Calculated properties

Crystal; Case; expt.; Method; Remark; Density of states within about 0.2 eV of the Fermi energy [states/eV per atom]; Mean magnitude of the group velocity on the Fermi surface [10⁵ m/s]; Spin polarisation of the electronic states near the Fermi level [%]; Largest atomic spin magnetic moment [μ_B]; E_MCA (positive: easy axis, negative: easy plane) [meV/atom]; Magnetocrystalline anisotropy constant K (K > 0 for an easy axis) [MJ/m³]
B2 MnPd; (001) biaxial strain, ε = +1.2%; unstrained MnPd (P4/mmm): ordered moment = 4.4 μB (for Mn, neutron diffraction); DFT (PBEsol); not the ground state; 0.524; 5.199; -51.77; 3.877; 0.048; 0.531